Calculated properties

Task: estimate the MACE-MPA-0+D3(BJ) (machine-learned potential) result for monoclinic CuSO3 (P2_1/m).
Answer: lowest zone-centre optic mode frequency (negative when imaginary) -399.3 cm-1

Task: estimate the PET-OMAD-S (machine-learned potential) result for Ca2AlSb (Amm2).
Answer: lowest zone-centre optic mode frequency (negative when imaginary) 95.00 cm-1

Q: What does PBE+D3(BJ) give for tetragonal LuScO2Br2 (P4mm)?
A: The lowest zone-centre optic mode frequency (negative when imaginary) is 36.17 cm-1, the one-third of the trace of the high-frequency dielectric tensor is 4.562, the n∞ (orientational average) is 2.136 and the birefringence Δn (ne − no) is -0.222.

Q: What does EDIP (force field) give for 3C-SiC (F-43m) (-3% biaxial strain in the (001) plane, other dimensions held)?
A: The lowest zone-centre optic mode frequency (negative when imaginary) is 1074 cm-1.

Task: estimate the MACE-MPA-0 (machine-learned potential) result for rhombohedral CuAlC2O6 (R-3).
Answer: lowest zone-centre optic mode frequency (negative when imaginary) 86.58 cm-1

Task: estimate the MACE-MPA-0 (machine-learned potential) result for cubic OsSi (osmium monosilicide) (Pm-3m) (+4.5% shear strain between [110] and [001]).
Answer: lowest zone-centre optic mode frequency (negative when imaginary) 147.4 cm-1

Q: What does SevenNet-l3i5 (machine-learned potential) give for cubic NiSi (nickel monosilicide) (P2_13) (on the lattice of IrSi)?
A: The lowest zone-centre optic mode frequency (negative when imaginary) is 50.92 cm-1.

Q: What does DFT (PBE) give for cubic Cd2AuAg (Fm-3m)?
A: The lowest zone-centre optic mode frequency (negative when imaginary) is 74.42 cm-1.